First-principles data

the aqueous cleavage of the Si-Si bond of SiF2-Si on an edge of a ten-atom cage cut from silicon and capped with H, as on a (100) face (a cluster model of silicon) by F⁻, 3 further explicit waters, etchant at 1 mol/L, associative path / LC-ωPBE-D3(BJ)/SMD//B3LYP-D4 (remark: this method missed its lab check) / Gibbs energy barrier at 25 °C (largest rise from the reactants or any minimum reached first) 67.2 kJ/mol / log10 of the Eyring rate per bond in s⁻¹ (25 °C, 1 mol/L of etchant) 1.0
PtSi (Pnma), free-standing 0.86 nm diameter [010] nanowire, 14 atoms per repeat, as Pt7Si7 / RPBE on rescaled r2SCAN geometries (remark: not checked against measurements; partly reconstructed from the ideal cut) / excess energy over the bulk crystal (0 K) 0.579 eV/atom / excess energy per nominal surface area (0 K) 1.30 J/m²
cubic Al3Sc (#221), free-standing (100) nanofilm (thickness 3.06 nm), 15 atomic layers, Al-terminated on both sides, T = 300 K, transport along [010] / RPBE on rescaled r2SCAN geometries (remark: not checked against measurements) / ballistic conductance per width (Fermi level shifted by -0.2 eV) 20.9 G₀/nm / ballistic conductance per width (Fermi level shifted by -0.1 eV) 20.3 G₀/nm / ballistic conductance per width (Fermi level shifted by +0.1 eV) 19.8 G₀/nm / ballistic conductance per width (Fermi level shifted by +0.2 eV) 19.5 G₀/nm
Hf(OiPr)4 adsorbed on W(110), with half a layer of O in threefold hollows (2×1), adsorbed without dissociation, 0.59/nm² / vdW-DF2 (remark: not checked against measurements; counts from the monomer, though the vapour can be largely dimers) / adsorption energy (negative if bound) -1.83 eV
N_O in low-density a-InGaZnO4 (5.24 g/cm³), oxygen site, original nearest neighbors: Ga 1.87 Å, In 2.11 Å, In 2.15 Å / DD-PBE0 (remark: a learned potential made the glass; not checked against measurements, and a related check on crystals missed; one site in one model) / transition level below conduction band (+1/-1) 1.70 eV / transition level above valence band (+1/-1) 2.11 eV
Si2H6 on the Si-terminated (10-12) surface of NbSi2 precovered with 5.2 I/nm², cell cross-section 1.53 nm^2 / r2SCAN+rVV10//rev-vdW-DF2 (remark: a rough estimate, and no saddle) / energy to press the molecule through the layer, relative to the gas 0.16 eV
zincblende BP, substitutional F impurity at the P site, atoms exchanged with reservoirs of the pure elements / hybrid DFT (HSE06) (remark: not checked against measurements) / formation energy with Fermi level in mid gap 2.34 eV / most stable charge with Fermi level in mid gap 0.00 e / formation energy with Fermi level at valence band top (charge +1) 1.54 eV / formation energy with Fermi level at valence band top (charge 0) 2.34 eV / formation energy with Fermi level at valence band top (charge -1) 4.11 eV
hexagonal ZnO (#186), (0001) I1 intrinsic stacking fault, ε∥ = −2% (biaxial, in-plane, tension positive), repeat distance 51 Å / HSE06 on r2SCAN geometries (remark: not checked against measurements) / calculated band gap narrowing 0.014 eV / valence band edge relative to the perfect crystal's 0.007 eV / conduction band edge relative to the perfect crystal's -0.008 eV / calculated band gap without the fault 2.523 eV
methylated amorphous SiO2 as a model for SiOCH, with 2.8 Si–CH3 nm⁻² and 1.4 OH nm⁻², reaction O-H* + Mo(C6H6)2 → O-Mo(C6H6)(C6H6·H)*, in-plane cell area 1.45 nm², pressure of the gas 10 Pa / transition-state theory on r2SCAN+rVV10 (remark: this method missed its lab check on sticking probabilities; a lower path may exist; a structure isn't fully relaxed; one patch of a glass that a learned potential made; the slab may have a lower form) / log10 of the forward rate per site in s⁻¹, ignoring the reverse reaction (250 °C) -7.2
Si(110), H-capped at every top Si atom, with F in place of 4.8 H per nm², 1.25 nm^2 surface supercell / r2SCAN+rVV10 / mean Bader charge before the modification (surface Si bonded to 1 F of the added atoms) 0.67 e / mean Bader charge after the modification (surface Si bonded to 1 F of the added atoms) 0.80 e / mean length of the intact back bonds to Si before the modification (surface Si bonded to 1 F of the added atoms) 2.346 Å / mean length of the intact back bonds to Si after the modification (surface Si bonded to 1 F of the added atoms) 2.348 Å
anatase-structured TiO2, pseudomorphic (112) layer, biaxial strain ε∥ = +2%, C2/c, indexed on the ideal anatase cell with b ≥ a, one domain, constant-strain conditions at 0 K / r2SCAN+rVV10 with PBEsol's Born charges and ε∞ (remark: this method missed its lab check) / mean static permittivity 53.2 / static permittivity normal to the film 48.5 / static permittivity along a 65.0 / static permittivity along b 65.0 / static permittivity along c 29.6
BCl2 adsorbate on Cu(111) / rev-vdW-DF2 / shortest bond from adsorbate B to surface Cu 2.11 Å / Cl-B bond length within the adsorbate 1.81 Å
1T-HfS2 (P-3m1), Ta on Hf's site / r2SCAN+rVV10 (remark: the spin is unsure) / unpaired electrons (charge +1) 0.0 / unpaired electrons (charge 0) 1 / unpaired electrons (charge -1) 2 / local moment on the Ta atom (charge -1, in its PAW sphere) 0.70 μB
GaN (wurtzite), Mg content 6.25% and W content 2.08% of cation sites, zero pressure, one Ga44Mg3WN48 SQS, single-domain state / DFT (LDA) (remark: not checked against measurements) / elastic constant C11 343 GPa / elastic constant C12 135 GPa / elastic constant C13 100 GPa / elastic constant C33 367 GPa / elastic constant C44 90 GPa
AlCl3(ads) on bare α-phase Al2O3(0001), adsorbed without dissociation, 0.73/nm² / r2SCAN+rVV10 (remark: not checked against measurements; counts from the monomer, though the vapour can be largely dimers) / adsorption energy (negative if bound) -5.70 eV
reaction H2* + Cl* → HCl* + H* on Si-terminated MnP-type RhSi(011) (axes b < a < c) / harmonic transition-state theory on optB88-vdW//rev-vdW-DF2 (remark: the same calculation in rev-vdW-DF2 missed its lab check on barriers) / log10 of the forward rate constant in s⁻¹ (200 °C, per site at unit coverages) -1.3 / log10 of the forward rate constant in s⁻¹ (300 °C, per site at unit coverages) 0.6 / log10 of the forward rate constant in s⁻¹ (400 °C, per site at unit coverages) 1.9 / log10 of the backward rate constant in s⁻¹ (300 °C, per site at unit coverages) 9.8
Mo(PhEt)2 adsorbed on Mo(110), PhEt: ethylbenzene / RPBE//rev-vdW-DF2 (remark: the same calculation in rev-vdW-DF2 missed its lab check) / adsorption energy (negative if bound) 0.21 eV / formation energy (against Mo(s), CH4(g) and H2(g)) 19.02 eV
Mo_i in amorphous TiO2, mean of per-cell minimum-energy sites / PBEsol on r2SCAN geometries (remark: not checked against measurements; a learned potential made the glass) / transition level above valence band (+6/+5) 1.92 eV
free-standing (001) slab of nonpolar orthorhombic (Pbcn) HfO2 with 6 cation layers, indexing cell 4.9 Å × 5.7 Å × 5.2 Å, H2O uptake of 1 per 28 Å² per side / HSE06 on r2SCAN+rVV10 geometries (remark: not checked against measurements) / energy relative to the bulk monoclinic (P21/c) phase and free H2O at 0 K 270.0 meV per cation / energy of the crystal that it was cut from relative to the bulk monoclinic (P21/c) phase 65.5 meV per cation
pristine TiN(100), surface Ti atom (bonded to 5 N, and to F of the adsorbate; level with the adsorbate-free surface's top heavy atom; one of 4 alike) beside the adsorbed product of the step MoF6 → MoF5* + F*, adsorption density 0.86 nm⁻² / r2SCAN on r2SCAN+rVV10 geometries (remark: the program warned about the relaxation's electronic state; may be in another magnetic state; the product may have lower forms; may include a change of magnetic state) / Bader charge of Ti (with the core hole, counting its charge) 1.51 e / local spin moment of Ti (with the core hole) -1.95 μB
amorphous SiC:H dielectric whose H atomic fraction is 42% (represented by Si40C44H60), one H2O molecule, transition-state geometry, bottleneck of one simulation cell, centered 1.56 Å from the nearest atom of the unperturbed host, shortest guest–host contact 1.37 Å (H···H) / r2SCAN+rVV10 (remark: the glass is a bond-switching model) / Bader charge of the molecule -0.05 e / longest bond length in the molecule 0.975 Å / largest displacement of an atom of the glass 0.65 Å / strain energy of the glass 0.78 eV
bulk InAs (F-43m) in which 3.7% of the arsenic sites are occupied by selenium (impurity density 6.6×10²⁰ cm⁻³), without spin-orbit coupling, r2SCAN+rVV10 cell size and shape kept as before doping, periodically spaced neutral dopants / DFT (r2SCAN) (remark: not checked against measurements) / number of free electrons per dopant 1
gaseous PtBr2(CO)2, name: dibromodicarbonylplatinum / ωB97X-D3(BJ) / Hirshfeld charge on the Pt atom 0.31 e / Hirshfeld charge on each Br atom -0.24 e / Hirshfeld charge on each carbonyl ligand 0.09 e
perovskite-type BaTiO3 in which zirconium replaces 5 of the titanium atoms in 8 formula units, single SQS cell, stress σ = 0, SG Pm, pseudocubic setting with a ≤ b ≤ c / DFT (PBEsol) (remark: not checked against measurements; functionals give different space groups; includes local shifts around the defects) / mean polar displacement of Ti along a 0.000 Å / mean polar displacement of Ti along b 0.117 Å / mean polar displacement of Ti along c 0.118 Å
a free-standing (111) film of 3 cation layers cut from polar orthorhombic (Pca21) ZrO2, polar axis c, in-plane lattice relaxed, with areas as cut, bare, faces named by its polarization as cut / r2SCAN+rVV10 (remark: not checked against measurements; the film left that phase as it relaxed, and what it became depends on the search) / lower principal in-plane strain from the bulk's lattice (positive if tensile) -7.07 % / higher principal in-plane strain from the bulk's lattice (positive if tensile) -4.52 % / energy gained by relaxing the in-plane lattice 135.1 meV per cation
cubic BN, B-site vacancy, charge -2, spin 1/2, about C3v symmetry, nucleus: N with 4 B at 1.56 to 1.59 Å, 2.44 Å from the atom with the most spin, mean of 3 alike / hybrid DFT (HSE06) / principal ¹⁴N hyperfine value (smallest in size) 5.80 MHz / principal ¹⁴N hyperfine value (middle in size) 5.88 MHz / principal ¹⁴N hyperfine value (largest in size) 13.5 MHz / core-polarization part of the isotropic ¹⁴N hyperfine coupling -2.30 MHz
pair of neutral Ru and Ag atoms in vacuum, sign convention: + for a positive Ag end, state: lowest found / scalar-relativistic r2SCAN / dipole moment (1.4 Å apart) -0.35 D / dipole moment (1.5 Å apart) -0.37 D / dipole moment (1.6 Å apart) -0.59 D / dipole moment (1.8 Å apart) -0.86 D / dipole moment (2 Å apart) -0.66 D / dipole moment (2.2 Å apart) -0.57 D
the gas-phase ion-pair formation e⁻ + PdCl → Pd⁺ + Cl⁻ + e⁻ / PBE0-D3(BJ)//ωB97X-D3(BJ) (remark: not checked against measurements) / thermochemical threshold energy at 0 K 7.74 eV
Y/F co-substituted anatase TiO2 with 1 Y on the Ti sublattice and 1 F on the O sublattice per 8 f.u., most stable arrangement identified, unstressed, Cm (No. 8), ideal anatase frame with a ≤ b, mechanically clamped monodomain at 0 K / DFT (LDA) (remark: the same calculation in r2SCAN+rVV10 missed its lab check; functionals give different space groups; the cell is polar, so this may be a frozen ferroelectric's response) / permittivity between fields of ±1 MV/cm (along b) 77.9 / polarization induced by 1 MV/cm (along b) 6.81 μC/cm² / energy density stored at 1 MV/cm (along b) 3.23 J/cm³
a 5-atom Cu cluster on Ir(111), lowest form found, unreacted with the surface / r2SCAN+rVV10 (remark: this method missed its lab check) / binding energy per atom against isolated adatoms (positive if bound) 0.28 eV / energy to detach one atom as an isolated adatom 0.45 eV / energy per atom relative to the bulk metal 0.20 eV / binding energy per atom against free atoms (positive if bound) 3.93 eV / energy to split into adsorbed clusters of 3 and 2 atoms 0.62 eV
gaseous WI2, name: tungsten diiodide / binary-encounter-Bethe (BEB) theory on Hartree-Fock orbitals with an ωB97M-V threshold (remark: not checked against measurements; Hartree-Fock's electronic state may differ from DFT's) / total electron-impact ionization cross section at 8 eV 0.00924 Å² / total electron-impact ionization cross section at 10 eV 0.295 Å² / total electron-impact ionization cross section at 12 eV 1.70 Å² / total electron-impact ionization cross section at 15 eV 4.82 Å² / total electron-impact ionization cross section at 20 eV 8.85 Å² / total electron-impact ionization cross section at 30 eV 13.1 Å²
cubic ZrB12 (#225), relaxed using the r2SCAN functional / HSE06 + Boltzmann transport with a constant relaxation time (remark: the same calculation in r2SCAN missed its lab check on Hall coefficients for a constant mean free path) / ordinary weak-field Hall coefficient at 295 K (negative if electron-like) -2.42 ×10⁻¹⁰ m³/C